crystal; symmetry; theory; result
Ho3Pt7Ge4 (holmium platinum germanide); C2/m; r²SCAN; "superconducting gap variation over the Fermi surface (r2SCAN) 39 %; intrinsic coherence length ξ0 from r²SCAN 300 nm; clean-limit London penetration depth (r2SCAN) 81 nm; electron–phonon coupling constant times mean square phonon energy in r2SCAN 84 meV²; ω_log (r2SCAN) 9.1 meV; defect-free depairing current density jdp 5.1 MA/cm²"
TiIrGe (titanium iridium germanide); Pnma; r²SCAN; "superconducting gap variation over the Fermi surface (r2SCAN) 24 %; intrinsic coherence length ξ0 from r²SCAN 17 nm; clean-limit London penetration depth (r2SCAN) 105 nm; electron–phonon coupling constant times mean square phonon energy in r2SCAN 281 meV²"
Ti6Ge5 (titanium germanide); Ibam; r²SCAN; "superconducting gap variation over the Fermi surface (r2SCAN) 38 %; intrinsic coherence length ξ0 from r²SCAN 15 nm; clean-limit London penetration depth (r2SCAN) 128 nm; electron–phonon coupling constant times mean square phonon energy in r2SCAN 383 meV²; ω_log (r2SCAN) 19.6 meV"
Ti4TaN4 (titanium tantalum nitride); I4/m; r²SCAN; "superconducting gap variation over the Fermi surface (r2SCAN) 60 %; intrinsic coherence length ξ0 from r²SCAN 151 nm; London penetration depth λL in the clean limit 70 nm; electron–phonon coupling constant times mean square phonon energy in r2SCAN 951 meV²; ω_log (r2SCAN) 33.1 meV"
LiSc2O3; Cmmm; r²SCAN; "superconducting gap variation over the Fermi surface (r2SCAN) 177 %; intrinsic coherence length ξ0 from r²SCAN 296 nm; clean-limit London penetration depth (r2SCAN) 52 nm; electron–phonon coupling constant times mean square phonon energy in r2SCAN 803 meV²; ω_log 37.5 meV"
Ba-Sn compound BaSn3; P6_3/mmc; r²SCAN; "superconducting gap variation over the Fermi surface (r2SCAN) 51 %; intrinsic coherence length ξ0 from r²SCAN 267 nm; London penetration depth λL in the clean limit 50 nm; electron–phonon coupling constant times mean square phonon energy in r2SCAN 58 meV²; ω_log (r2SCAN) 7.1 meV"
La-Co-Bi compound La4CoBi2; I4/mmm; r²SCAN; "superconducting gap variation over the Fermi surface (r2SCAN) 63 %; clean-limit coherence length 132.5 nm; clean-limit London penetration depth (r2SCAN) 104 nm; electron–phonon coupling constant times mean square phonon energy in r2SCAN 66 meV²; ω_log (r2SCAN) 9.1 meV"
InTi3N2 (indium titanium nitride); P6_3/mmc; r²SCAN; "superconducting gap variation over the Fermi surface (r2SCAN) 46 %; intrinsic coherence length ξ0 from r²SCAN 29 nm; London penetration depth λL in the clean limit 90 nm; electron–phonon coupling constant times mean square phonon energy in r2SCAN 1093 meV²; ω_log (r2SCAN) 32.6 meV"
Hf-Pd-Ag compound Hf4PdAg; P4/mmm; r²SCAN; "superconducting gap variation over the Fermi surface (r2SCAN) 152 %; intrinsic coherence length ξ0 from r²SCAN 326 nm; clean-limit London penetration depth (r2SCAN) 67 nm; electron–phonon coupling constant times mean square phonon energy in r2SCAN 73 meV²; ω_log (r2SCAN) 9.6 meV"
Hf3ZrN2 (hafnium zirconium nitride); C2/m; r²SCAN; "superconducting gap variation over the Fermi surface (r2SCAN) 43 %; clean-limit coherence length 96 nm; clean-limit London penetration depth (r2SCAN) 73 nm; electron–phonon coupling constant times mean square phonon energy in r2SCAN 445 meV²; ω_log (r2SCAN) 18.4 meV"
Tm-Hg compound TmHg5; Cmmm; r²SCAN; "superconducting gap variation over the Fermi surface (r2SCAN) 34 %; intrinsic coherence length ξ0 from r²SCAN 235 nm; clean-limit London penetration depth (r2SCAN) 46 nm; electron–phonon coupling constant times mean square phonon energy 30.6 meV²; ω_log (r2SCAN) 3.8 meV"
Sc6O5 (scandium oxide); C2/m; r²SCAN; "superconducting gap variation over the Fermi surface (r2SCAN) 29 %; intrinsic coherence length ξ0 from r²SCAN 27 nm; clean-limit London penetration depth (r2SCAN) 83 nm; electron–phonon coupling constant times mean square phonon energy in r2SCAN 740 meV²; ω_log 26.5 meV"
ZrNb2C3; Immm; r²SCAN; "superconducting gap variation over the Fermi surface (r2SCAN) 31 %; clean-limit coherence length 62 nm; clean-limit London penetration depth (r2SCAN) 43 nm; electron–phonon coupling constant times mean square phonon energy in r2SCAN 1253 meV²; ω_log (r2SCAN) 28.1 meV"
Sc3SbSe2; C2/c; r²SCAN; "superconducting gap variation over the Fermi surface (r2SCAN) 56 %; intrinsic coherence length ξ0 from r²SCAN 507 nm; clean-limit London penetration depth (r2SCAN) 61 nm; electron–phonon coupling constant times mean square phonon energy in r2SCAN 150 meV²; ω_log (r2SCAN) 15.8 meV"
La2Pt; R-3m; r²SCAN; "superconducting gap variation over the Fermi surface (r2SCAN) 39 %; intrinsic coherence length ξ0 from r²SCAN 157 nm; clean-limit London penetration depth (r2SCAN) 66 nm; electron–phonon coupling constant times mean square phonon energy in r2SCAN 51 meV²; ω_log 6.7 meV"
δ-FeAl3Si2; Pbcn; r²SCAN; "superconducting gap variation over the Fermi surface (r2SCAN) 40 %; intrinsic coherence length ξ0 from r²SCAN 160 nm; clean-limit London penetration depth (r2SCAN) 89 nm; electron–phonon coupling constant times mean square phonon energy in r2SCAN 473 meV²; ω_log (r2SCAN) 26.0 meV"
Hf5C4O; C2/m; r²SCAN; "superconducting gap variation over the Fermi surface (r2SCAN) 84 %; intrinsic coherence length ξ0 from r²SCAN 732 nm; clean-limit London penetration depth (r2SCAN) 46 nm; electron–phonon coupling constant times mean square phonon energy in r2SCAN 973 meV²; ω_log 32.9 meV"